1. Zr3IrCu2Al3 (P-62m): r2SCAN electronic density of states at the Fermi level N(EF) 0.73 per eV per atom